{"formula": "MnTaWO6", "sg": "P4_2nm", "xc": "r2SCAN+U", "298 K rms displacement ⟨u_c²⟩^(1/2) of oxygen atoms [Å]": 0.073, "root-mean-square displacement of oxygen perpendicular to the c axis at 298 K [Å]": 0.079}
{"formula": "KEuPdO3", "sg": "C2/m", "xc": "r²SCAN", "square root of the a-axis mean-square displacement of K at 298 K [Å]": 0.102, "RMS atomic displacement (K, b axis, 298 K) [Å]": 0.125, "298 K rms displacement ⟨u_c²⟩^(1/2) of potassium atoms [Å]": 0.106, "square root of the a-axis mean-square displacement of Eu at 298 K [Å]": 0.064, "RMS atomic displacement (Eu, b axis, 298 K) [Å]": 0.072, "298 K rms displacement ⟨u_c²⟩^(1/2) of europium atoms [Å]": 0.091}
{"formula": "rhodonite (manganese(II) metasilicate)", "xc": "r2SCAN+U", "square root of the a-axis mean-square displacement of O at 298 K [Å]": 0.093, "RMS atomic displacement (O, b axis, 298 K) [Å]": 0.094, "298 K rms displacement ⟨u_c²⟩^(1/2) of oxygen atoms [Å]": 0.094}
{"formula": "In2AlAs3", "sg": "I-4m2", "xc": "r2SCAN+rVV10", "298 K rms displacement ⟨u_c²⟩^(1/2) of indium atoms [Å]": 0.106, "root-mean-square displacement of indium perpendicular to the c axis at 298 K [Å]": 0.106, "298 K rms displacement ⟨u_c²⟩^(1/2) of aluminum atoms [Å]": 0.099, "root-mean-square displacement of aluminum perpendicular to the c axis at 298 K [Å]": 0.098, "298 K rms displacement ⟨u_c²⟩^(1/2) of arsenic atoms [Å]": 0.096, "root-mean-square displacement of arsenic perpendicular to the c axis at 298 K [Å]": 0.096}
{"formula": "CaGaF5", "sg": "C2/c", "xc": "r²SCAN", "square root of the a-axis mean-square displacement of Ca at 298 K [Å]": 0.082, "RMS atomic displacement (Ca, b axis, 298 K) [Å]": 0.087, "298 K rms displacement ⟨u_c²⟩^(1/2) of calcium atoms [Å]": 0.089, "square root of the a-axis mean-square displacement of Ga at 298 K [Å]": 0.077, "RMS atomic displacement (Ga, b axis, 298 K) [Å]": 0.078, "298 K rms displacement ⟨u_c²⟩^(1/2) of gallium atoms [Å]": 0.076}
{"formula": "BeCdSn2P4", "sg": "I-4", "xc": "r²SCAN", "298 K rms displacement ⟨u_c²⟩^(1/2) of phosphorus atoms [Å]": 0.087, "root-mean-square displacement of phosphorus perpendicular to the c axis at 298 K [Å]": 0.089}
{"formula": "NdSF", "sg": "P4/nmm", "xc": "r²SCAN", "298 K rms displacement ⟨u_c²⟩^(1/2) of neodymium atoms [Å]": 0.075, "root-mean-square displacement of neodymium perpendicular to the c axis at 298 K [Å]": 0.068, "298 K rms displacement ⟨u_c²⟩^(1/2) of sulfur atoms [Å]": 0.080, "root-mean-square displacement of sulfur perpendicular to the c axis at 298 K [Å]": 0.076, "298 K rms displacement ⟨u_c²⟩^(1/2) of fluorine atoms [Å]": 0.086, "root-mean-square displacement of fluorine perpendicular to the c axis at 298 K [Å]": 0.092}
{"formula": "Rb2Zn3S4", "sg": "Ibam", "xc": "r²SCAN", "square root of the a-axis mean-square displacement of Rb at 298 K [Å]": 0.156, "RMS atomic displacement (Rb, b axis, 298 K) [Å]": 0.141, "298 K rms displacement ⟨u_c²⟩^(1/2) of rubidium atoms [Å]": 0.154, "square root of the a-axis mean-square displacement of Zn at 298 K [Å]": 0.110, "RMS atomic displacement (Zn, b axis, 298 K) [Å]": 0.115, "298 K rms displacement ⟨u_c²⟩^(1/2) of zinc atoms [Å]": 0.124}
{"formula": "TaNiTe5", "sg": "Cmcm", "xc": "r2SCAN+rVV10", "square root of the a-axis mean-square displacement of Ni at 298 K [Å]": 0.086, "RMS atomic displacement (Ni, b axis, 298 K) [Å]": 0.110, "298 K rms displacement ⟨u_c²⟩^(1/2) of nickel atoms [Å]": 0.080, "square root of the a-axis mean-square displacement of Ta at 298 K [Å]": 0.074, "RMS atomic displacement (Ta, b axis, 298 K) [Å]": 0.090, "298 K rms displacement ⟨u_c²⟩^(1/2) of tantalum atoms [Å]": 0.076}
{"formula": "KAgZrSeS2", "sg": "P2_1/m", "xc": "r²SCAN", "square root of the a-axis mean-square displacement of Zr at 298 K [Å]": 0.111, "RMS atomic displacement (Zr, b axis, 298 K) [Å]": 0.086, "298 K rms displacement ⟨u_c²⟩^(1/2) of zirconium atoms [Å]": 0.105, "square root of the a-axis mean-square displacement of Se at 298 K [Å]": 0.128, "RMS atomic displacement (Se, b axis, 298 K) [Å]": 0.112, "298 K rms displacement ⟨u_c²⟩^(1/2) of selenium atoms [Å]": 0.107}
{"formula": "BaSr5Te6", "sg": "C2/m", "xc": "r2SCAN+rVV10", "square root of the a-axis mean-square displacement of Te at 298 K [Å]": 0.108, "RMS atomic displacement (Te, b axis, 298 K) [Å]": 0.108, "298 K rms displacement ⟨u_c²⟩^(1/2) of tellurium atoms [Å]": 0.108}
{"formula": "strontium tetrafluoroberyllate", "sg": "P2_1/c", "xc": "r²SCAN", "square root of the a-axis mean-square displacement of Sr at 298 K [Å]": 0.107, "RMS atomic displacement (Sr, b axis, 298 K) [Å]": 0.089, "298 K rms displacement ⟨u_c²⟩^(1/2) of strontium atoms [Å]": 0.093, "square root of the a-axis mean-square displacement of Be at 298 K [Å]": 0.097, "RMS atomic displacement (Be, b axis, 298 K) [Å]": 0.099, "298 K rms displacement ⟨u_c²⟩^(1/2) of beryllium atoms [Å]": 0.098}